Simulation summary

compound, symmetry, theory, electron effective mass m* [mₑ]
ErMo2SbO9, C2/c, DFT (r2SCAN), 2.70
Sr7ZrN6, Pbcn, DFT (r2SCAN), 0.42
Cs3La2US6, C2/m, r2SCAN+rVV10, 0.55
Sr4GeBr4, C2/m, r2SCAN+rVV10, 0.48
C6H9NO6, Cc, r2SCAN+rVV10, 4.00
InGaTe3, P21/c, r2SCAN+rVV10, 0.55
SrEuGeSe4, Ama2, r2SCAN+rVV10, 0.51
BaTi5O11, P21/c, DFT (r2SCAN), 3.30
Nb3Br7Cl, P3m1, r2SCAN+rVV10, 7.40
Cs2AgHoCl6, Fm-3m, r2SCAN+rVV10, 0.39
Na4LaNp3Se8, R-3m, r2SCAN+rVV10, 0.52
strontium disulfide (SrS2), Immm, r2SCAN+rVV10, 0.37
Fr2MoOF5, I4mm, r2SCAN+U, 11.00
LaLuS3, Cmcm, DFT (r2SCAN), 0.55
K2SrNb6Cl18, R-3, DFT (r2SCAN), 22.00
Pb3Cu3(PO4)4, C2/c, DFT (r2SCAN), 31.00
Gd3ReO7, Cmcm, DFT (r2SCAN), 4.80
NaCaBrCl2, P21/m, r2SCAN+rVV10, 0.45
C14H15NO2, Aea2, r2SCAN+rVV10, 2.60
Cs2AgMg2F7, I4/mmm, DFT (r2SCAN), 0.79
Rb3Mg2Br7, Cmmm, r2SCAN+rVV10, 0.41
C4H11NO6P2, P-1, r2SCAN+rVV10, 0.92
GdPS, Pnma, DFT (r2SCAN), 0.37
BaCuAsS3, Pbam, DFT (r2SCAN), 0.69